Calculated properties

formula, space group, method, remark, result
ordered Ba0.5Sr0.5Te, R-3m, r²SCAN + spin-orbit coupling, -, intrinsic a-axis thermopower at 900 K -312 μV K⁻¹; Seebeck coefficient Sc of the undoped material at 900 K -304 μV K⁻¹
W3MoSe6S2, P3m1, r²SCAN + spin-orbit coupling, "The undoped crystal's own electrons and holes change the coefficient by 10 μV/K or more up to 10¹⁸ per cm³ at 600 K and up to 10¹⁹ at 900 K, and the second set's often at heavier doping and lower temperature too. Those values, of which some even have their sign reversed, hang on the gap, and on giving electrons and holes the same relaxation time. r2SCAN usually makes a gap too narrow. HSE06 gives these bands a gap of 0.78 eV", 300 K thermoelectric power (TEP) without doping -254 μV K⁻¹; 600 K thermoelectric power (TEP) without doping -139 μV K⁻¹; 900 K thermoelectric power (TEP) without doping -94 μV K⁻¹
α-mercurous molybdate, C2/c, r²SCAN + spin-orbit coupling, -, 900 K thermoelectric power (TEP) without doping -143 μV K⁻¹
PdBr2, C2/c, r²SCAN + spin-orbit coupling, "The undoped crystal's own electrons and holes change the coefficient by 10 μV/K or more up to 10¹⁸ per cm³ at 600 K and up to 10¹⁹ at 900 K, and the second set's often at heavier doping and lower temperature too. Those values, of which some even have their sign reversed, hang on the gap, and on giving electrons and holes the same relaxation time. r2SCAN usually makes a gap too narrow. HSE06 gives these bands a gap of 1.84 eV", 600 K thermoelectric power (TEP) without doping -418 μV K⁻¹; 900 K thermoelectric power (TEP) without doping -350 μV K⁻¹
Ba2Pb, Pnma, r²SCAN + spin-orbit coupling, "The undoped crystal's own electrons and holes change the coefficient by 10 μV/K or more up to 10¹⁸ per cm³ at 300 K, up to 10¹⁹ at 600 K and up to 10²⁰ at 900 K, and the second set's often at heavier doping and lower temperature too. Those values, of which some even have their sign reversed, hang on the gap, and on giving electrons and holes the same relaxation time. r2SCAN usually makes a gap too narrow. HSE06 gives these bands a gap of 0.28 eV", Seebeck coefficient Sc of the undoped material at room temperature -184 μV K⁻¹; Seebeck coefficient Sc of the undoped material at 600 K -186 μV K⁻¹; Seebeck coefficient Sc of the undoped material at 900 K -188 μV K⁻¹
K2Ba3Cu2Sb2S10, C2/m, r²SCAN + spin-orbit coupling, "The undoped crystal's own electrons and holes change the coefficient by 10 μV/K or more up to 10¹⁸ per cm³ at 900 K, and the second set's often at heavier doping and lower temperature too. Those values hang on the gap, and on giving electrons and holes the same relaxation time. r2SCAN usually makes a gap too narrow. HSE06 gives these bands a gap of 2.23 eV", "intrinsic Seebeck coefficient along the direction of highest electrical conductivity at 900 K -314 μV K⁻¹; intrinsic thermopower along the second most conductive direction at 900 K -626 μV K⁻¹; Seebeck coeff. (intrinsic, 3rd most conductive direction, 900 K) -304 μV K⁻¹"
TlSe-type In0.5Ga0.5Se, I4/mcm, HSE06 + spin-orbit coupling, -, 300 K thermoelectric power (TEP) without doping 30 μV K⁻¹; 600 K thermoelectric power (TEP) without doping 19 μV K⁻¹; 900 K thermoelectric power (TEP) without doping 4 μV K⁻¹
Ag5SbS4, Cmc2_1, r²SCAN + spin-orbit coupling, "The undoped crystal's own electrons and holes change the coefficient by 10 μV/K or more up to 10¹⁸ per cm³ at 900 K, and the second set's often at heavier doping and lower temperature too. Those values hang on the gap, and on giving electrons and holes the same relaxation time. r2SCAN usually makes a gap too narrow. HSE06 gives these bands a gap of 1.54 eV", intrinsic a-axis thermopower at 600 K -306 μV K⁻¹; intrinsic a-axis thermopower at 900 K -205 μV K⁻¹; intrinsic b-axis thermopower at 600 K -791 μV K⁻¹; intrinsic b-axis thermopower at 900 K -556 μV K⁻¹; Seebeck coefficient Sc of the undoped material at 600 K -654 μV K⁻¹; Seebeck coefficient Sc of the undoped material at 900 K -452 μV K⁻¹
Cu2ZnSnSe3S, Cm, r²SCAN + spin-orbit coupling, "The undoped crystal's own electrons and holes change the coefficient by 10 μV/K or more up to 10¹⁹ per cm³ at 300 K, up to 10²⁰ at 600 K and up to 10²⁰ at 900 K, and the second set's often at heavier doping and lower temperature too. Those values, of which some even have their sign reversed, hang on the gap, and on giving electrons and holes the same relaxation time. r2SCAN usually makes a gap too narrow. HSE06 gives these bands a gap of 0.68 eV", intrinsic Seebeck coefficient along the direction of highest electrical conductivity at room temperature -42 μV K⁻¹; intrinsic Seebeck coefficient along the direction of highest electrical conductivity at 600 K -38 μV K⁻¹; intrinsic Seebeck coefficient along the direction of highest electrical conductivity at 900 K -44 μV K⁻¹; intrinsic thermopower along the second most conductive direction at room temperature -109 μV K⁻¹; intrinsic thermopower along the second most conductive direction at 600 K -87 μV K⁻¹; intrinsic thermopower along the second most conductive direction at 900 K -89 μV K⁻¹
Ba3Zn2As4, C2/m, HSE06 + spin-orbit coupling, -, "Seebeck coeff. (intrinsic, 3rd most conductive direction, 300 K) 13 μV K⁻¹; Seebeck coeff. (intrinsic, 3rd most conductive direction, 600 K) 43 μV K⁻¹; Seebeck coeff. (intrinsic, 3rd most conductive direction, 900 K) 72 μV K⁻¹"
BaAg2SnSe2S2, C2, HSE06 + spin-orbit coupling, -, "intrinsic Seebeck coefficient along the direction of highest electrical conductivity at 600 K -256 μV K⁻¹; intrinsic Seebeck coefficient along the direction of highest electrical conductivity at 900 K -156 μV K⁻¹; intrinsic thermopower along the second most conductive direction at 600 K -10 μV K⁻¹; intrinsic thermopower along the second most conductive direction at 900 K 44 μV K⁻¹; Seebeck coeff. (intrinsic, 3rd most conductive direction, 600 K) -268 μV K⁻¹; Seebeck coeff. (intrinsic, 3rd most conductive direction, 900 K) -170 μV K⁻¹"
ZrSe2S, P21/m, HSE06 + spin-orbit coupling, -, "intrinsic Seebeck coefficient along the direction of highest electrical conductivity at 600 K -1137 μV K⁻¹; intrinsic Seebeck coefficient along the direction of highest electrical conductivity at 900 K -821 μV K⁻¹; intrinsic thermopower along the second most conductive direction at 600 K 947 μV K⁻¹; intrinsic thermopower along the second most conductive direction at 900 K 701 μV K⁻¹; Seebeck coeff. (intrinsic, 3rd most conductive direction, 600 K) -141 μV K⁻¹; Seebeck coeff. (intrinsic, 3rd most conductive direction, 900 K) 28 μV K⁻¹"
Ta4Co5As5, I-4, r²SCAN + spin-orbit coupling, "The undoped crystal's own electrons and holes change the coefficient by 10 μV/K or more up to 10¹⁹ per cm³ at 900 K, and the second set's often at heavier doping and lower temperature too. Those values, of which some even have their sign reversed, hang on the gap, and on giving electrons and holes the same relaxation time. r2SCAN usually makes a gap too narrow. HSE06 gives these bands a gap of 1.81 eV; The holes are so heavy that they may hop rather than move in bands, which the calculation assumes", 900 K thermoelectric power (TEP) without doping -662 μV K⁻¹
LiAg3O2, Ibam, r²SCAN + spin-orbit coupling, "The undoped crystal's own electrons and holes change the coefficient by 10 μV/K or more up to 10¹⁸ per cm³ at 900 K, and the second set's often at heavier doping and lower temperature too. Those values hang on the gap, and on giving electrons and holes the same relaxation time. r2SCAN usually makes a gap too narrow. HSE06 gives these bands a gap of 1.83 eV", intrinsic a-axis thermopower at 600 K -150 μV K⁻¹; intrinsic a-axis thermopower at 900 K -280 μV K⁻¹; intrinsic b-axis thermopower at 600 K -584 μV K⁻¹; intrinsic b-axis thermopower at 900 K -495 μV K⁻¹; Seebeck coefficient Sc of the undoped material at 600 K 385 μV K⁻¹; Seebeck coefficient Sc of the undoped material at 900 K 178 μV K⁻¹
calcium metaplumbate (CaPbO3), Pnma, r²SCAN + spin-orbit coupling, "The undoped crystal's own electrons and holes change the coefficient by 10 μV/K or more up to 10¹⁸ per cm³ at 900 K, and the second set's often at heavier doping and lower temperature too. Those values hang on the gap, and on giving electrons and holes the same relaxation time. r2SCAN usually makes a gap too narrow. HSE06 gives these bands a gap of 1.70 eV", intrinsic a-axis thermopower at 900 K -492 μV K⁻¹; intrinsic b-axis thermopower at 900 K -370 μV K⁻¹; Seebeck coefficient Sc of the undoped material at 900 K -540 μV K⁻¹
SrPtGeO5, C2/c, r²SCAN + spin-orbit coupling, "The undoped crystal's own electrons and holes change the coefficient by 10 μV/K or more up to 10¹⁹ per cm³ at 600 K and up to 10²⁰ at 900 K, and the second set's often at heavier doping and lower temperature too. Those values, of which some even have their sign reversed, hang on the gap, and on giving electrons and holes the same relaxation time. r2SCAN usually makes a gap too narrow. HSE06 gives these bands a gap of 1.90 eV", "intrinsic Seebeck coefficient along the direction of highest electrical conductivity at 600 K 167 μV K⁻¹; intrinsic Seebeck coefficient along the direction of highest electrical conductivity at 900 K 286 μV K⁻¹; intrinsic thermopower along the second most conductive direction at 600 K -190 μV K⁻¹; intrinsic thermopower along the second most conductive direction at 900 K -268 μV K⁻¹; Seebeck coeff. (intrinsic, 3rd most conductive direction, 600 K) -553 μV K⁻¹; Seebeck coeff. (intrinsic, 3rd most conductive direction, 900 K) -430 μV K⁻¹"